First-principles data

monoclinic ordered Sn0.5Ge0.5Se0.25S0.5Te0.25 in Pm, Pm order with 22% unlike pairs; r²SCAN (remark: doubtful: it includes the strain energy of another functional's geometry); configurational energy relative to the ordered Pm structure containing 67% unlike pairs 3.500 meV/atom